First-principles data

According to SevenNet-l3i5 (machine-learned potential), W3VN4 (space group Fmm2) has a G_VRH of 105.4 GPa, a VRH Young's modulus of 286.6 GPa, an isotropic Poisson ratio (VRH) of 0.360, an aggregate compressional wave velocity VP of 5.957 km s⁻¹, a S-wave velocity of the polycrystalline material of 2.789 km s⁻¹ and a Debye temperature ΘD from the average sound velocity of 432.6 K.
According to EAM (force field), FeCoAl2 (space group P4/mmm) has a G_VRH of 38.65 GPa, a VRH Young's modulus of 104.6 GPa, an elastic stiffness constant C11 of 141.7 GPa, an elastic stiffness constant C12 of 109.5 GPa, an elastic stiffness constant C13 of 108.7 GPa and an elastic stiffness constant C33 of 136.5 GPa.
At the PET-OMat-S (machine-learned potential) level, hexagonal Laves phase Mn2Co3Ge (space group P6_3/mmc, no. 194) shows a G_VRH of 44.01 GPa, a VRH Young's modulus of 119.0 GPa, an elastic stiffness constant C11 of 198.4 GPa, an elastic stiffness constant C12 of 121.8 GPa, an elastic stiffness constant C13 of 82.99 GPa and an elastic stiffness constant C33 of 240.0 GPa.
According to PBEsol, HgAsSb (space group P3m1) has a G_VRH of 18.21 GPa, a VRH Young's modulus of 47.93 GPa, an elastic stiffness constant C11 of 81.50 GPa, an elastic stiffness constant C12 of 21.54 GPa, an elastic stiffness constant C13 of 32.79 GPa and an elastic stiffness constant C33 of 55.83 GPa.
According to PET-MAD-S 1.6 (machine-learned potential), Nb3W2 (space group I4/mmm, no. 139) has a G_VRH of 47.32 GPa, a VRH Young's modulus of 128.5 GPa, an elastic stiffness constant C11 of 221.6 GPa, an elastic stiffness constant C12 of 112.8 GPa, an elastic stiffness constant C13 of 118.8 GPa and an elastic stiffness constant C33 of 212.6 GPa.
At the r2SCAN level, Sc2FeCo3 (space group R-3m) (remark: doubtful) shows a G_VRH of 42.12 GPa, a VRH Young's modulus of 114.7 GPa, an elastic stiffness constant C11 of 212.9 GPa, an elastic stiffness constant C12 of 109.3 GPa, an elastic stiffness constant C13 of 90.78 GPa and an elastic stiffness constant C33 of 231.8 GPa.
At the PET-OMat-S (machine-learned potential) level, GeSi7C2 (space group Imm2, no. 44) shows a G_VRH of 69.86 GPa, a VRH Young's modulus of 172.5 GPa, an isotropic Poisson ratio (VRH) of 0.234, a HV (empirical estimate) of 10.55 GPa, an aggregate compressional wave velocity VP of 8.112 km s⁻¹ and a S-wave velocity of the polycrystalline material of 4.778 km s⁻¹.
At the PBEsol level, Cd4S3Te (space group Cmmm, no. 65) shows a G_VRH of 31.18 GPa, a VRH Young's modulus of 82.06 GPa, an isotropic Poisson ratio (VRH) of 0.316, an aggregate compressional wave velocity VP of 4.232 km s⁻¹, a S-wave velocity of the polycrystalline material of 2.196 km s⁻¹ and a Debye temperature ΘD from the average sound velocity of 262.7 K.
At the SevenNet-0 (machine-learned potential) level, Ta7Co (space group Pm-3) shows a G_VRH of 45.97 GPa, a VRH Young's modulus of 128.3 GPa, an elastic stiffness constant C11 of 282.6 GPa, an elastic stiffness constant C12 of 166.9 GPa, an elastic stiffness constant C44 of 39.41 GPa and an isotropic Poisson ratio (VRH) of 0.396.
According to SevenNet-0 (machine-learned potential), Fe4AuGeC2 (space group P-6m2, no. 187) has a G_VRH of 45.51 GPa, a VRH Young's modulus of 126.5 GPa, an elastic stiffness constant C11 of 283.0 GPa, an elastic stiffness constant C12 of 175.4 GPa, an elastic stiffness constant C13 of 129.0 GPa and an elastic stiffness constant C33 of 291.4 GPa.
At the PET-OMat-S (machine-learned potential) level, Gd2YMn4Sn4 (space group Immm) (remark: not the ground state) shows a G_VRH of 34.59 GPa, a VRH Young's modulus of 84.83 GPa, an isotropic Poisson ratio (VRH) of 0.226, an aggregate compressional wave velocity VP of 3.623 km s⁻¹, a S-wave velocity of the polycrystalline material of 2.155 km s⁻¹ and a Debye temperature ΘD from the average sound velocity of 252.6 K.
According to PET-MAD-S 1.6 (machine-learned potential), Al4GaN5 (space group I-4, no. 82) has a G_VRH of 127.5 GPa, a VRH Young's modulus of 313.9 GPa, an elastic stiffness constant C11 of 331.0 GPa, an elastic stiffness constant C12 of 105.4 GPa, an elastic stiffness constant C13 of 145.5 GPa and an elastic stiffness constant C33 of 293.1 GPa.
At the PBEsol level, CaNiF6 (space group R-3, no. 148) shows a G_VRH of 17.71 GPa, a VRH Young's modulus of 43.10 GPa, an elastic stiffness constant C11 of 44.46 GPa, an elastic stiffness constant C12 of 2.53 GPa and an elastic stiffness constant C13 of 21.87 GPa.
According to r2SCAN, Ba2PBr (space group R-3m, no. 166) has a G_VRH of 16.70 GPa, a VRH Young's modulus of 42.09 GPa, an elastic stiffness constant C11 of 55.90 GPa, an elastic stiffness constant C12 of 17.44 GPa and an elastic stiffness constant C13 of 19.51 GPa.
At the PET-OMat-S (machine-learned potential) level, Ta3P4 (space group Immm, no. 71) shows a G_VRH of 96.01 GPa, a VRH Young's modulus of 243.1 GPa, an isotropic Poisson ratio (VRH) of 0.266, an aggregate compressional wave velocity VP of 5.444 km s⁻¹, a S-wave velocity of the polycrystalline material of 3.074 km s⁻¹ and a Debye temperature ΘD from the average sound velocity of 407.7 K.
According to rVV10, krypton (Kr) (space group Fm-3m, no. 225) has a G_VRH of 2.80 GPa, a VRH Young's modulus of 7.18 GPa, an elastic stiffness constant C11 of 7.59 GPa, an elastic stiffness constant C12 of 4.54 GPa and an elastic stiffness constant C44 of 4.18 GPa.